Calculated properties

rev-vdW-DF2 run on Ir(CH2CHCH2)(CO)3 adsorbed on Ir(111) precovered with 7.4 O per nm², 1.61 nm² cell (remark: a ligand is bound by another atom than usual; an adsorbed state may be short-lived) finished: shortest bond from adsorbate Ir to surface Ir = 2.69 Å, shortest bond from adsorbate C to surface Ir = 1.98 Å, longest Ir-C bond length within the adsorbate = 2.27 Å, longest C-C bond length within the adsorbate = 1.43 Å, longest C-O bond length within the adsorbate = 1.23 Å, Ir-O bond length within the adsorbate = 2.36 Å
r2SCAN + Landauer transport run on O at the Σ5 (310)[001] symmetric tilt boundary in body-centred cubic W, interstitial solute, areal density 3.15 nm⁻² (remark: this method missed its lab check on pure metals' clean boundaries; the solute changed the boundary's structure; may not be converged) finished: specific resistance added to the clean boundary's = 0.37 fΩ m², specific resistance = 1.50 fΩ m², mean electron reflection probability = 56.7 %, Landauer conductance per area = 0.3771 ×10¹⁵ S/m²
PW6B95-D3(BJ)//ωB97X-D3(BJ) run on intermediate of the gas-phase ligand exchange Ir(acac)3 + BH3 → IrH(acac)2 + BH2OC(CH3)(CHC(CH3)(O)), singlet, with both the old and the new bonds; acac: acetylacetonate (remark: not checked against measurements) finished: enthalpy at 298 K relative to the separated reactants = -92.4 kJ/mol
rev-vdW-DF2 run on reaction MoCp(CO)2(NO)* → Mo(cyclo[CCHCHCHCH])(CO)2(NO)* + H* on Mo(321) precovered with 10.8 H per nm², simulation cell of 1.67 nm² in the surface plane (remark: this method missed its lab check on clean surfaces' barriers; an adsorbed state may be short-lived) finished: activation barrier from the adsorbed reactant = 1.48 eV
ωB97M-V/SMD//B3LYP-D4 run on oxidation of the Si-Si bond in the silicon cluster model Si(SiH3)(OH)2-SiH3 by Br2 in aqueous solution, 3 additional explicit water molecules, 1 M etchant, single-step oxidation (remark: this method missed its lab check) finished: Gibbs energy barrier at 25 °C (largest rise from the reactants or any minimum reached first) = 70.3 kJ/mol, log10 of the Eyring rate per bond in s⁻¹ (25 °C, 1 mol/L of etchant) = 0.5, log10 of the second-order Eyring rate constant per bond in L mol⁻¹ s⁻¹ (25 °C, dilute limit) = 0.5
G0W0@ωB97X-D3(BJ)//ωB97X-D3(BJ) run on gaseous Nb(NH2)3, name: triamidoniobium (remark: not checked against measurements) finished: binding energy of occupied level 7 (counted from the highest, with levels of like energy grouped) = 15.6 eV, binding energy of occupied level 8 (counted from the highest, with levels of like energy grouped) = 16.0 eV, binding energy of occupied level 9 (counted from the highest, with levels of like energy grouped) = 25.3 eV, binding energy of occupied level 10 (counted from the highest, with levels of like energy grouped) = 25.6 eV, binding energy of occupied level 11 (counted from the highest, with levels of like energy grouped) = 38.8 eV
RPBE on r2SCAN geometries run on initially bare cubic TaN(100), then modified (added O: 7.8 per nm²), recoil ejection of O from the surface, topmost O, bonded to 2 Ta atoms of the slab, initial velocity along the outward normal, 0.77 nm² supercell, T = 0 K (remark: not checked against measurements; may be of another electronic state than r2SCAN's) finished: frozen-atom removal energy (to take neutral O far away with every atom frozen) = 8.89 eV
r²SCAN run on zirconium disilicide (Cmcm, No. 63), C49 phase (c < a < b setting), uniaxial tension along [010], lateral stresses relaxed finished: transverse strain (along [100], at 15% tensile strain) = -3.0 %, transverse strain (along [100], at 17.5% tensile strain) = -3.5 %, transverse strain (along [100], at 20% tensile strain) = -3.9 %, transverse strain (along [100], at 22.5% tensile strain) = -4.6 %
PBEsol on HSE06 geometries run on 4H-SiC(11-20)/SiO2 interface structure, Si vacancy (charge +2; 0.7 Å into the 4H-SiC from the interface; nearest its centre are C at 0.5 Å, O at 1.4 Å and C at 1.6 Å) in a stack (remark: atoms' shifts narrowly missed their lab check; one small model of the interface; includes a wider rearrangement of the stack; atoms move off their sites) finished: initial-state Si 2p binding-energy shift caused by the defect (one atom 3.0 Å from the defect's centre, the lower in value of 2 sorts there) = 1.20 eV, initial-state Si 2p binding-energy shift caused by the defect (one atom 3.0 Å from the defect's centre, the higher in value of 2 sorts there) = 1.27 eV, initial-state O 1s binding-energy shift caused by the defect (one atom 3.0 Å from the defect's centre) = 3.15 eV, initial-state Si 2p binding-energy shift caused by the defect (mean over 2 atoms 3.1 Å from the defect's centre, the 3rd highest in value of 3 sorts there) = 0.88 eV, initial-state Si 2p binding-energy shift caused by the defect (one atom 3.1 Å from the defect's centre, the 2nd highest in value of 3 sorts there) = 1.09 eV, initial-state Si 2p binding-energy shift caused by the defect (one atom 3.1 Å from the defect's centre, the highest in value of 3 sorts there) = 1.26 eV
r2SCAN on r2SCAN+rVV10 geometries run on non-crystalline SnO2, reaction Sn-O + CH3OH → Sn-OCH3 + H-O of one molecule with one Sn-O bond, attack at Sn 6-fold coordinated by O, leaving O 3-fold coordinated by Sn at 106° and 124° to the reacting bond, one 2.09 Å bond chosen for low product energy (remark: barely checked against measurements; a learned potential made the glass; other bonds change too; probably about 0.2 eV too low, to judge by coupled cluster on molecules; the search is unsure in glasses with a metal; includes the molecule's move from another atom, where it may react more easily; a higher saddle may lie on the way) finished: activation barrier (from the molecule's lowest state beside the bond) = 1.15 eV
LAK ΔSCF on r2SCAN geometries run on a-Al2O3 between two Mo(110) contacts (6.2 extra O/nm²), Al atom (bonded to 5 O at 1.79 to 2.01 Å and 1 Cl at 2.49 Å; bonded to the added Cl; 3.5 Å into the amorphous Al2O3 from the electrode's outer plane) at interstitial Cl (2.2 Å into the amorphous Al2O3 from the electrode's outer plane) in a stack (remark: atoms' shifts narrowly missed their lab check; one small model of the interface; the stack has a lower, rebuilt form; includes a wider rearrangement of the stack; the frozen core made Al's shifts 12% off in test molecules) finished: core-level Al 2p binding-energy shift (relative to the same atom without the defect) = -0.16 eV
r2SCAN ΔSCF run on m-zirconium oxide, Cl_O-La_Zr, charge +2, on the O site with 3 Zr at 2.05 to 2.16 Å, atom: Zr with 6 O at 2.01 to 2.22 Å and 1 Cl at 2.51 Å, 2.4 Å from the defect (remark: such values missed their lab check, which had only other elements) finished: core-level Zr 3d binding-energy shift (relative to the perfect crystal) = 0.57 eV, initial-state part of the Zr 3d shift (relative to the perfect crystal) = 0.62 eV, final-state (screening) part of the Zr 3d shift (relative to the perfect crystal) = -0.05 eV
r²SCAN run on a-InGaZnO4 obtained at a quenching rate of 3 K ps⁻¹, Ga atom (bonded to 4 O; 2.27 Å from the defect) at interstitial H (charge -1; as a hydroxyl; nearest metals Ga at 2.3 Å, Zn at 2.4 Å, Zn at 2.5 Å, Zn at 2.6 Å and In at 2.6 Å) (remark: such values missed their lab check; a learned potential made the glass; it may ionize in a larger cell; metals trap two of the electrons, and in HSE06 such forms are almost never as stable as charge +1) finished: quadrupole coupling C_Q of ⁷¹Ga = 15.2 MHz, field-gradient asymmetry η = 0.78
G0W0@ωB97X-D3(BJ)//ωB97X-D3(BJ) run on gaseous ReH2, name: rhenium dihydride (remark: not checked against measurements; a ground state's spin is unsure) finished: binding energy of occupied level 7 (counted from the highest, with levels of like energy grouped) = 12.2 eV, binding energy of occupied level 8 (counted from the highest, with levels of like energy grouped) = 13.4 eV
r2SCAN+rVV10 run on bare bixbyite In2O3(111), etch step Cl2(g) → Cl (on 1 In and 1 O) + Cl (on 2 In), with the surface's In-O parted (Cl2 breaking its Cl-Cl bond), 1.78 nm² cell (remark: not checked against measurements) finished: adsorption energy before reaction (negative if bound) = -0.67 eV, reaction energy (from the separated reactants to the product) = -1.48 eV, energy of the same dissociation (from the separated reactants to its lowest product found, which may be bonded otherwise than in the equation) = -2.06 eV
GGA-PBEsol run on clean 2×1-reconstructed Si(001) surface, band of the As-H stretch of AsH2 bonded to Si (the higher in wavenumber of 2 such; one mode per cell) at the reacting site after the step AsH3(g) → AsH2* + H* (at the two atoms of one dimer (bare Si and bare Sn)), lateral cell size 2.4 nm² (remark: the product may have lower forms) finished: mean length of the stretching bonds = 1.537 Å
GGA-PBEsol run on adsorbate-free Al(111), band of the symmetric C-H stretch of CH3 bonded to N (one mode per cell) at the reacting site after the step SiMe3(NMe2) → SiMe3* + NMe2*, lateral cell size 1.1 nm² (remark: such values missed their lab check in r2SCAN+rVV10; the product may have lower forms) finished: harmonic wavenumber = 2843 cm-1
DLPNO-CCSD(T)/CBS//B3LYP-D4 plus ωB97M-V/SMD solvation with no outer waters and a literature proton hydration energy run on reaction [Pt(C6H5N3)(H2O)3]²⁺ ⇌ [Pt(C6H5N3)(OH)(H2O)2]⁺ + H⁺ in aqueous solution, ligand, in any protonation state: benzotriazole (remark: the same calculation in ωB97M-V/SMD missed its lab check; the method's mean absolute error on like measurements is 4.4 log units) finished: pKa at 25 °C = -2.2
PBEsol on HSE06 geometries run on rutile GeO2 (P42/mnm), Fe on Ge's site, charge +1, spin 3/2, about D2h symmetry, nucleus: Ge with 6 O at 1.86 to 1.90 Å, 2.89 Å from the atom with the most spin, mean of 2 alike (remark: not a gapped ground state in this method) finished: quadrupole coupling eQVzz/h of ⁷³Ge = 15.0 MHz, net spin on the atom (in its Voronoi cell) = 0.004 electrons
PBE0-D3(BJ) on r2SCAN+rVV10 geometries run on non-crystalline As2Se3, reaction As-Se + H2 → As-H + H-Se of one molecule with one As-Se bond, mean of representative bonds, n = 3 (remark: barely checked against measurements; a learned potential made the glass; probably about 0.2 eV too low, to judge by coupled cluster on molecules; many such bonds gave no path; at some sites the attacked bond doesn't fully break) finished: transition-state energy (relative to the free gas and the empty glass) = 1.78 eV, activation barrier (from the molecule's lowest state beside the bond) = 1.53 eV
HSE06 on r2SCAN geometries run on amorphous In-Ga-Zn-O (In:Ga:Zn = 3:2:1), Zn atom (bonded to 5 O; 3.92 Å from the defect) at an O vacancy holding one H (charge +1; as H on metal; the missing O was bonded to 1 In, 2 Ga and 1 Zn; nearest metals Ga at 1.9 Å, In at 2.4 Å, Zn at 2.5 Å, Ga at 2.6 Å and Ga at 3.5 Å) (remark: such values missed their lab check; a learned potential made the glass; the sign means little, as η is near 1) finished: quadrupole coupling C_Q of ⁶⁷Zn = -11.0 MHz
ωB97M-V/SMD//B3LYP-D4 with no outer waters run on aqueous conversion of [Zr(C2H3O2)2(OH)3]⁻ (distorted pentagonal bipyramidal, singlet, ligand bound by 4 carboxyl O) to [Zr(C2H3O2)2(OH)3(H2O)]⁻ (octahedral, singlet, ligand bound by 2 carboxyl O), balanced by liquid water; ligand, in any protonation state: acetate (remark: not checked against measurements) finished: standard Gibbs energy change at 25 °C = 4.5 kJ/mol
PBEsol on HSE06 geometries run on zinc-blende Si0.5Ge0.5, P_Ge-P_Si, an ordered alloy, charge +1, spin 1/2, about C3v symmetry, nucleus: P with 3 Si at 2.30 Å, part of the defect, 2.68 Å from the atom with the most spin (remark: the isotropic part lacks core polarization; in a test radical the isotropic part was over 25% off the all-electron value) finished: isotropic ³¹P hyperfine coupling a = 709 MHz, axial ³¹P hyperfine coupling b (A∥ = a + 2b) = 73.0 MHz
r2SCAN+rVV10//rev-vdW-DF2 run on SiH2CH3 on the Si-terminated tetragonal MoSi2(112) surface at an initial Br coverage of 6.5 atoms/nm², simulation cell of 1.24 nm² in the surface plane (remark: the same calculation in rev-vdW-DF2 missed its lab check on clean surfaces; the surface itself rearranges; the layer rearranges into a higher form than its reference, and a lower one may exist; the layer has a lower arrangement that the search missed) finished: formation energy (against CH4(g), SiH4(g) and H2(g)) = 0.07 eV, change in adsorption energy from the clean surface (positive if weaker) = 0.74 eV
r2SCAN with semicore states run on amorphous Ga-Zn mixed oxide with a molar Ga-to-Zn ratio of 2:1, O atom (bonded to 3 Ga at 1.84 to 1.89 Å) (the higher in coupling of 2 such), quenched structure 3, no defects (remark: such values missed their lab check; a learned potential made the glass) finished: quadrupole coupling C_Q of ¹⁷O = 5.88 MHz
DD-r2SCAN run on m-hafnium dioxide, Nb_Hf-Si_Hf, net magnetization 1 μB (q = 0), 2 μB (q = -1), metastable geometry for q = -1 (remark: such values missed their lab check) finished: vertical emission energy if radiative (electron capture at charge 0) = 0.29 eV, vertical photoionization energy (electron release from charge -1) = 2.17 eV
LAK on r2SCAN geometries run on amorphous Ga-Zn mixed oxide with a molar Ga-to-Zn ratio of 1:5, Zn atom (neighbours O at 1.95, 2.05, 2.12 and 2.42 Å; H at 1.74 Å; nearest metal Ga at 2.96 Å; 1.74 Å from the defect) at an O vacancy with one H 2.3 Å away (charge -1; as H on metal; the missing O was bonded to 2 Ga and 1 Zn; the metals nearest to the vacant site are Ga at 1.6 Å, Ga at 1.8 Å, Zn at 2.5 Å, Zn at 2.9 Å and Zn at 3.3 Å) (remark: such values missed their lab check; a learned potential made the glass; metals trap two of the electrons, and in HSE06 such forms are almost never as stable as charge +1) finished: quadrupole coupling C_Q of ⁶⁷Zn = 40.1 MHz, field-gradient asymmetry η = 0.28
r²SCAN run on Re diffusion along the Σ11 (113)[1-10] symmetric tilt grain boundary in fcc Rh (remark: this method missed its lab check) finished: activation energy including any defect formation (along [1-10]) = 2.83 eV, activation energy including any defect formation (along [33-2]) = 3.94 eV
r²SCAN run on gallium(III) arsenide, B_Ga-H_i, charge -1, C3v symmetry, local vibrational mode: the highest of 4, mainly a stretch of B-H finished: share of the mode's kinetic energy (on the defect's H) = 0.92, share of the mode's kinetic energy (on the defect's B) = 0.08, angle of the motion from a ⟨111⟩ direction (for the defect's H) = 0 degrees
GGA-PBEsol run on monoclinic (P21/c) HfO2 with Ca on 3.12% of the cation sites and Ta on 6.25% of the cation sites, stress-free, one quasi-random Hf29Ta2CaO64 cell (remark: not checked against measurements) finished: shortest edge of the pseudocubic cell = 5.098 Å, middle edge of the pseudocubic cell = 5.175 Å, longest edge of the pseudocubic cell = 5.272 Å
rev-vdW-DF2//r2SCAN+rVV10 run on α-cristobalite SiO2(101) surface with a single-silanol density of 4.9 nm⁻², reaction O-InMe(dmp)* + O3 → O-In(dmp)(OOOMe)* (oxidant's insertion; following O-H* + InMe2(dmp) → O-InMe(dmp)* + CH4; the grafted In is bonded to one O of the surface; dmp = 3-dimethylaminopropyl), 1.63 nm² slab cell (remark: not checked against measurements) finished: reaction energy (from the separated reactants to the product) = -2.73 eV
r²SCAN run on amorphous In-Ga-Zn-O (In:Ga:Zn = 10:1:1), In atom (bonded to 5 O; 3.21 Å from the defect) at an O vacancy holding one H (charge +1; as H on metal; the missing O was bonded to 2 In and 1 Ga; nearest metals In at 1.8 Å, In at 2.2 Å, Ga at 2.8 Å, In at 3.2 Å and In at 3.6 Å) (remark: not checked against measurements; a learned potential made the glass; without the cell's charged background, about 0.2 eV higher per unit of positive charge; with the core hole its sign may differ) finished: initial-state In 1s binding-energy shift (relative to its element's mean in the defect-free film) = 0.10 eV, initial-state In 1s binding-energy shift (relative to the same atom without the defect) = 0.05 eV